Ca3AuIn3Ge2 in P31m, neutral In vacancy, 27-atom cell / HSE06 / density of states within about 0.4 eV of the Fermi level 0.221 states/eV per atom
ZrSi2 in C2/c, no. 15, Zr-site W (WZr), 1 out of 10 / optB88-vdW / density of states within about 0.4 eV of the Fermi level 0.338 states/eV per atom
Al4Y5La in P4/mmm, no. 123 / EV93 / density of states within about 0.4 eV of the Fermi level 0.701 states/eV per atom
V2TiSi6 in C222, no. 21 / MS-B86bl / density of states within about 0.4 eV of the Fermi level 0.357 states/eV per atom
1T-SiTe2 in P-3m1, Al substituting for Si, 11.1% Al / MS0 (remark: doubtful) / density of states within about 0.4 eV of the Fermi level 0.344 states/eV per atom
Cu3AsS2Se2 in Fmm2, no. 42 / PBEsol / density of states within about 0.4 eV of the Fermi level 0.364 states/eV per atom
B20 NiSi in P213 / vdW-DF3-opt2 / density of states within about 0.4 eV of the Fermi level 0.347 states/eV per atom
α-Ta5Si3 in I4/mcm, Pb substituting for Si (9-fold site), 8.33% Pb / r2SCAN / density of states within about 0.4 eV of the Fermi level 0.354 states/eV per atom
Ga3AlN3As in Cm / optB88-vdW / density of states within about 0.4 eV of the Fermi level 0.063 states/eV per atom
RuNiLaGe2 in I-4m2, no. 119, neutral antisite Ge on the Ru sublattice (GeRu), simulation box of 25 atoms / vdW-DF / density of states within about 0.4 eV of the Fermi level 0.596 states/eV per atom
Cu2CaO3 in Pmmn, no. 59 / r2SCAN / density of states within about 0.4 eV of the Fermi level 0.281 states/eV per atom
Hf3Zr2C2N3 in Cm / HSE06 / density of states within about 0.4 eV of the Fermi level 0.203 states/eV per atom
Cr6ZrP4 in P-6m2, no. 187 / HSE06 / density of states within about 0.4 eV of the Fermi level 0.639 states/eV per atom
RhMgSr2O6 in I4/m, no. 87 / PBEsol (remark: not the ground state) / density of states within about 0.4 eV of the Fermi level 0.499 states/eV per atom / spin polarisation near the Fermi level -2.18 % / largest spin moment on one atom 0.921 μB
Ni3Pd2Co3 in P3m1, no. 156 / HSE06 (remark: doubtful: the cell isn't fully relaxed) / density of states within about 0.4 eV of the Fermi level 0.451 states/eV per atom / spin polarisation near the Fermi level -44.95 % / largest spin moment on one atom 2.362 μB
Y3O in R-3c, P substituting for O, 1 in 8 / r2SCAN / density of states within about 0.4 eV of the Fermi level 1.023 states/eV per atom
AlCu4Ca2Ge3 in P-4m2, no. 115, neutral antisite Al on the Cu sublattice (AlCu) (site 3 of 3), simulation box of 30 atoms / PBEsol (remark: doubtful) / density of states within about 0.4 eV of the Fermi level 0.339 states/eV per atom
CoMg in Fd-3m, no. 227, neutral Mg-site vacancy (VMg), simulation box of 24 atoms / r2SCAN (remark: doubtful: the cells may differ in a second way, such as a distortion that only some of them made, so their differences needn't come from the stated change) / density of states within about 0.4 eV of the Fermi level 0.634 states/eV per atom / spin polarisation near the Fermi level -44.33 %
Sn2Mn in I4/mcm, no. 140, Sn-site Be (BeSn), 1 out of 16 / HSE06 / density of states within about 0.4 eV of the Fermi level 0.395 states/eV per atom / spin polarisation near the Fermi level -11.29 % / net spin moment of the cell 31.5 μB / largest spin moment on one atom 4.245 μB
BiSc5Te4 in C2/m, no. 12, Te-site Se (SeTe) (site 1 of 2), 1 out of 12 / r2SCAN / density of states within about 0.4 eV of the Fermi level 0.643 states/eV per atom
InNb15 in Pm-3m, no. 221 / r2SCAN+D3(BJ)-ATM / density of states within about 0.4 eV of the Fermi level 1.060 states/eV per atom
PtRh9Ir2 in P4/mmm, no. 123, neutral Rh-site vacancy (VRh) (site 4 of 4), simulation box of 48 atoms / r2SCAN+SOC / density of states within about 0.4 eV of the Fermi level 1.242 states/eV per atom
Cu3PdLa2As4 in P-4m2, no. 115, La-site Ba (BaLa), 1 out of 8 / PBEsol / density of states within about 0.4 eV of the Fermi level 0.330 states/eV per atom
Zn2Pd8Se in P4/mmm, no. 123, Se-site Br (BrSe), 1 out of 4 / r2SCAN+SOC / density of states within about 0.4 eV of the Fermi level 0.643 states/eV per atom